Crystal	Space group	System	Method	Result
AuAg6Zn2	-	(110) film, about 11 Å thick (on the ordered crystal's own axes)	HISS	DOS near E$_{F}$ (about ±0.2 eV) 0.187 states/eV per atom
Ta$_{3}$Mo$_{3}$C$_{4}$(110) surface	P4mm	slab thickness = 4.4 Å	DFT (PBEsol)	DOS near E$_{F}$ (about ±0.2 eV) 0.384 states/eV per atom
ScInO	R-3m	(10-11) surface, 5.9 Å film	DFT (PBEsol)	DOS near E$_{F}$ (about ±0.2 eV) 0.307 states/eV per atom
La$_{3}$CoAl$_{3}$Sn$_{2}$	P$\bar{6}$2m	-	DFT (PBEsol)	DOS near E$_{F}$ (about ±0.2 eV) 0.514 states/eV per atom; G$_{H}$ 44.20 GPa; modulus of elasticity (Hill average) 110.1 GPa; single-crystal elastic constant C11 108.3 GPa; single-crystal elastic constant C12 43.07 GPa; single-crystal elastic constant C13 55.10 GPa
ordered Ta$_{1.5}$Nb$_{0.5}$Mo(110) surface	P4/mmm	slab thickness = 9.1 Å	r2SCAN meta-GGA	DOS near E$_{F}$ (about ±0.2 eV) 0.930 states/eV per atom
Ta$_{2}$TiPt$_{2}$Se$_{10}$	Cm	2D sheet, number of layers: 2	v2-sregTM	DOS near E$_{F}$ (about ±0.2 eV) 0.296 states/eV per atom
Ti$_{4}$Nb$_{3}$Pt$_{2}$(10$\bar{1}$0) surface	P$\bar{3}$m1	slab thickness = 7.7 Å	HSE06 hybrid DFT	DOS near E$_{F}$ (about ±0.2 eV) 0.548 states/eV per atom
HfZrMoIr(110) surface	F$\bar{4}$3m	slab thickness = 11.5 Å	DFT-LDA	DOS near E$_{F}$ (about ±0.2 eV) 0.984 states/eV per atom
V$_{7}$Ru(100) surface	I4/mmm	slab thickness = 8.4 Å	r2SCAN meta-GGA	DOS near E$_{F}$ (about ±0.2 eV) 1.087 states/eV per atom
Zr$_{2}$PS$_{2}$	R$\bar{3}$m	-	r2SCAN+D3(BJ)	DOS near E$_{F}$ (about ±0.2 eV) 0.377 states/eV per atom
W8Cr	I4/mmm	(100) surface, 9.4 Å film	DFT (PBEsol)	DOS near E$_{F}$ (about ±0.2 eV) 0.791 states/eV per atom
VPd$_{3}$(111) surface	Pm$\bar{3}$m	slab thickness = 11.1 Å	optB86b-vdW	DOS near E$_{F}$ (about ±0.2 eV) 1.160 states/eV per atom; spin polarization ratio near the Fermi energy 61.37 %; maximum spin magnetic moment on a single atom 1.632 μB
NbAuAl(100) surface	I4mm	slab thickness = 8.9 Å	HSE06 hybrid DFT	DOS near E$_{F}$ (about ±0.2 eV) 0.247 states/eV per atom
ZrNiSi$_{2}$(001) surface	Cmcm	slab thickness = 7.6 Å	BEEF-vdW	DOS near E$_{F}$ (about ±0.2 eV) 0.503 states/eV per atom
Ra2AuO3	Immm	(100) surface, 7.7 Å film	r2SCAN meta-GGA	DOS near E$_{F}$ (about ±0.2 eV) 0.219 states/eV per atom
Sc6ZnSe5	C2/m	(010) surface, 11.4 Å film	HISS	DOS near E$_{F}$ (about ±0.2 eV) 0.379 states/eV per atom
NbW$_{3}$Mo$_{2}$(010) surface	Imma	slab thickness = 9.5 Å	r2SCAN+SOC	DOS near E$_{F}$ (about ±0.2 eV) 0.783 states/eV per atom
Pd$_{3}$AgTe	P2$_{1}$/m	-	HISS	DOS near E$_{F}$ (about ±0.2 eV) 0.250 states/eV per atom
Ta$_{4}$Mo(101) surface	I4/mmm	slab thickness = 9.5 Å	rMS-RPBEl	DOS near E$_{F}$ (about ±0.2 eV) 1.034 states/eV per atom
HfNb$_{2}$Sb(001) surface	Cmcm	slab thickness = 7.1 Å	r2SCAN meta-GGA	DOS near E$_{F}$ (about ±0.2 eV) 0.880 states/eV per atom
MoNi$_{2}$(001) surface	I4/mmm	slab thickness = 5.4 Å	r2SCAN+rVV10	DOS near E$_{F}$ (about ±0.2 eV) 0.930 states/eV per atom
InNiGe(110) surface	F$\bar{4}$3m	slab thickness = 4.2 Å	DFT-LDA	DOS near E$_{F}$ (about ±0.2 eV) 0.573 states/eV per atom
Hf$_{2}$ZrN	Cmmm	-	N12	DOS near E$_{F}$ (about ±0.2 eV) 0.463 states/eV per atom; average electron speed at the Fermi level 3.830 10⁵ m/s
Sr$_{3}$Pd$_{2}$Ge$_{4}$(110) surface	C2/m	slab thickness = 7.8 Å	r2SCAN meta-GGA	DOS near E$_{F}$ (about ±0.2 eV) 0.581 states/eV per atom